Calculated properties

a Ti₄RuAg(1 1 0) slab (P4/mmm) (film thickness 4.2 Å) was studied in DFT-PBEsol, where its surface energy equals 2.13 J m-2.
Within DFT-HSE06, Ge substituting for Si (Ge_{Si}) in BaSiP₂O₈ (C2/m) (1 of 4 replaced) is found to have a calculated widest DOS gap near the Fermi level EF of 7.057 eV and a calculated occupied-unoccupied gap of 7.057 eV.
a Cd₂HgSe₂Te(0 1 0) slab (Imm2) (film thickness 11.1 Å) was studied in DFT-HSE06, where its calculated Eg equals 1.49 eV.
Within PBEsol+DMFT, Re substituting for Mo (next to 6 S) in MoVS3Te (P-6m2) (1 in 6) is found to have a long-time d-shell moment in the paramagnet (maximum over sites) of 0.529 μ_B and a largest unscreened (instantaneous) d-shell local moment of 1.843 μ_B.
Within DFT-PBEsol, Cs2HgClBr3 (Immm) (remark: without LO-TO splitting) is found to have a highest Γ-point phonon frequency of 186 cm⁻¹.
Within r²SCAN+rVV10, full-Heusler FeCo₂Ga is found to have a density of states within about 0.4 eV of the Fermi energy of 0.448 states/eV per atom, a spin polarization P close to the Fermi level of -18.89 % and a maximum local spin moment of 2.955 μ_B.
Ga2TeS5 (P1) was studied in DFT-r2SCAN, where its GH equals 11.11 GPa, its Young's modulus E in the Hill approximation equals 28.48 GPa, its Poisson's ratio from the Hill-averaged bulk and shear moduli equals 0.282 and its polycrystalline longitudinal elastic wave velocity vl equals 3.297 km/s.
Ge₆S₃SeTe₂ (P1) was studied in WC, where its calculated occupied-unoccupied gap equals 0.159 eV.
Within DFT-r2SCAN, As substituting for Sb in Y4SiSb2 (I-42d) (1 in 8) is found to have a substitution energy E_sub of -0.54 eV.
1T-TiSe₂ was studied in DFT-HSE06, where its density of states within about 0.4 eV of the Fermi energy equals 0.150 states/eV per atom.
a BaCa₃Pd(101̄0) slab (P6₃/mmc) (film thickness 7.0 Å) was studied in r²SCAN+SOC (remark: doubtful: it includes the strain energy of another functional's geometry), where its surface energy equals 0.40 J m-2.
Within DFT-r2SCAN, Se substituting for Bi (Se_{Bi}) (site 2 of 2) in BaBiO₃ (P1̄) (1 of 6 replaced) is found to have a substitution energy E_sub of 1.57 eV.
Ga substituting for In (Ga_{In}) in Sc₃AuIn₂ (P4/mmm) (1 of 8 replaced) was studied in WC (remark: doubtful: it includes the strain energy of another functional's geometry), where its substitution energy E_sub equals -0.20 eV.
Within DFT-r2SCAN, P substituting for S (P_{S}) (site 1 of 3) in Zn₂SSe (Pmm2) (1 of 6 replaced) is found to have a substitution energy E_sub of 2.51 eV.
Within HISS, a Heusler TiPd₂Al(1 1 0) slab (Fm3̄m) (film thickness 15.3 Å) is found to have a vacuum work function of 4.27 eV.
Within DFT-PBEsol, Ca₃Ga₂P₄ (C2/c) is found to have a harmonic mean of the directional hole effective masses of 0.277 m0.